DFT results

r2SCAN with HSE06 band edges predicts that Re_Ga in cubic ordered Ga0.75Al0.25P (space group P-43m) (alloy with an ordered atomic arrangement) (remark: such peaks were too low in GaN) has a PL peak position for radiative electron capture by the +1 charge state of 1.55 eV.
r2SCAN+rVV10 with HSE06 band edges predicts that Ta_i in tetragonal ordered Ga0.5Al0.5Sb (space group P-4m2) (alloy with an ordered atomic arrangement) (remark: a lower state may be missing; such peaks were too low in GaN) has a PL peak position for radiative electron capture by the +2 charge state of 0.51 eV.
r2SCAN with HSE06 band edges gives Ce_Al in cubic ordered Ga0.25Al0.75P (space group P-43m) (alloy with an ordered atomic arrangement) (remark: such peaks were too low in GaN; not checked against measurements) a PL peak position for radiative electron capture by the +1 charge state of 1.42 eV.
r2SCAN+rVV10 with HSE06 band edges predicts that Si_Te in cubic ordered Mg0.75Cd0.25Te (space group P-43m) (alloy with an ordered atomic arrangement) (remark: such peaks were too low in GaN) has an emission peak energy for radiative hole capture in charge state -1 of 0.96 eV.
r2SCAN with HSE06 band edges + a polaron self-interaction correction gives Ba_Al in monoclinic ordered Ga0.125Al0.875N (space group Cm) (ordered compound, not a random alloy, Wyckoff site 2a, 4 × N at d_avg = 1.90 Å) (remark: such peaks were too low in GaN; this method missed its lab check on levels) a PL peak position for radiative electron capture by the 0 charge state of 2.62 eV.
r2SCAN with HSE06 band edges gives Nb_Ga in cubic ordered Ga0.875Al0.125As (space group F-43m) (ordered compound, not a random alloy, Wyckoff site 4a, 4 × As at d_avg = 2.46 Å) (remark: such peaks were too low in GaN) a PL peak position for radiative electron capture by the +1 charge state of 1.03 eV.
r2SCAN with HSE06 band edges + a polaron self-interaction correction predicts that Cu on In's site in InAl3As4 (space group P-43m) (an ordered alloy) (remark: such peaks were too low in GaN; this method missed its lab check on levels) has a PL peak position for radiative electron capture by the -1 charge state of 0.77 eV.
r2SCAN with HSE06 band edges predicts that Ni_B in monoclinic Al7BN8 (space group Cm) (alloy with an ordered atomic arrangement) (remark: such peaks were too low in GaN; this method missed its lab check on levels) has a PL peak position for radiative electron capture by the 0 charge state of 2.38 eV.
r2SCAN with HSE06 band edges gives vanadium (V, which isn't a vacancy) on Y's site in rhombohedral YOF (space group R-3m) (remark: such peaks were too low in GaN; this method missed its lab check on levels) a PL peak position for radiative electron capture by the +1 charge state of 1.94 eV.
r2SCAN+rVV10 with HSE06 band edges gives Cu_Ge in cristobalite-like germanium(IV) selenide (space group I-42d) (remark: such peaks were too low in GaN; this method missed its lab check on levels) an emission peak energy for radiative hole capture in charge state -2 of 1.09 eV.